Computed values

We ran OFR2 on YNi2Zn (Pmma) (+1.2% shear strain between [100] and [001]) and found that its D(E) averaged from about 0.2 eV below to about 0.2 eV above E_F is 0.704 states/eV per atom.
We ran PET-OMat-S (machine-learned potential) on CS₂Sc₄Se (P1̄) and found that its atomic volume is 17.3 Å³ per atom.
When F₅SrY (Immm) is calculated with PET-MAD-S 1.6 (machine-learned potential), the formation energy from the elements is -4.26 eV per atom.
When ordered Zr₀.₅Ti₀.₅Te₃ (P1̄) is calculated with rVV10, the D(E) averaged from about 0.4 eV below to about 0.4 eV above E_F is 0.386 states/eV per atom.
We ran BLYP on ordered Cd₀.₄Hg₀.₄Zn₀.₂Te (I4̄m2) (remark: doubtful: the gap is so narrow that the bands may be crossed or inverted) and found that its calculated smallest direct gap is 0.053 eV.
When HgPd₆Pt (P4/mmm) is calculated with r2SCAN, the mass density is 13.73 g/cm^3, the mean nearest-neighbor separation is 2.779 Å, the a-axis length is 3.947 Å, the lattice parameter c is 8.030 Å and the mean distance between the mercury site and the 12 closest atoms is 2.834 Å.
We ran WC on VFeCoPt (Pmmm) (remark: doubtful) and found that its D(E) averaged from about 0.2 eV below to about 0.2 eV above E_F is 0.604 states/eV per atom, its average v_F is 3.194 10⁵ m/s, its electron spin polarization in an energy window around E_F is -50.49 % and its highest spin moment of any atom is 2.038 Bohr magnetons.
When CoCu₂I₄ (Fmm2) (+0.75% equibiaxial strain in (001)) is calculated with PBEsol, the lowest photon energy hν with α ≥ 10 μm⁻¹ is 0.802 eV, the reflectivity R(λ = 589 nm) is 13.74 %, the 589 nm refractive index is 1.988, the extinction coefficient at 589 nm is 0.538, the 193 nm refractive index is 2.481 and the extinction coefficient at 193 nm is 1.389.
We ran r2SCANh on Zn4SeSTe2 (Ama2) (remark: doubtful: it includes the strain energy of another functional's geometry) and found that its relative energy vs. I4̄ ordering is 7.996 meV atom⁻¹.
When K3SiCl7 (P4/mbm) is calculated with SevenNet-l3i5 (machine-learned potential) (remark: without LO-TO splitting), the highest Γ-point phonon frequency is 422 cm⁻¹.
We ran PBEsol on chalcopyrite-type P₂SiZn ((110) in-plane biaxial strain of -2.4%, no out-of-plane cell relaxation) and found that its calculated smallest direct gap is 0.896 eV. Measurements on unstrained P2SiZn (chalcopyrite, I-42d) find a smallest direct gap of 2.96 eV (298 K, at Gamma).
We ran r2SCAN+SOC on SrZn2Sn2 (P21/m) and found that its D(E) averaged from about 0.2 eV below to about 0.2 eV above E_F is 0.180 states/eV per atom.